First-principles data

PET-MAD-S 1.6 (machine-learned potential) predicts that MgHgZn4Te6 (Cm) has a shear modulus (Hill average) of 18.74 GPa, a Young's modulus (Hill average) of 49.13 GPa and a Poisson's ratio (Hill average) of 0.311.
SCAN+rVV10 predicts that HgB2SnO6 (R-3) has a hole mass (harmonic mean over directions) of 1.650 m_e.
DD-r2SCANH predicts that Sr2CuAsO (P2_1/m) has a calculated band gap of 1.65 eV.
r2SCAN predicts that Ir8AgPtCu2 (Imm2) has a volume of 14.2 Å³/atom.
rVV10 gives a sheet of MgPSe3 (R-3) (2 layers) a cleavage energy of 0.34 J/m2.
r2SCAN predicts that the (100) surface of Y4NbN5 (I4) (11.2 Å film) has a mean distance to the nearest neighbour of 2.210 Å, a distance between the film's outermost nuclei of 10.57 Å and a shortest distance between two atoms of 1.907 Å.
r2SCAN gives a vanadium substitutional on hafnium in HfIrCuAl (F-43m) (1 in 8) a lattice constant a of 6.219 Å, a mean distance from the doped site to its 8 nearest neighbours of 2.557 Å and a change in volume per atom of -1.582 %.
HSE06 predicts that a neutral indium vacancy (site 2 of 7) in In7GaPAs7 (P1) (32-atom cell, from the pure elements) (remark: doubtful: it includes the strain energy of another functional's geometry) has a formation energy of 4.20 eV.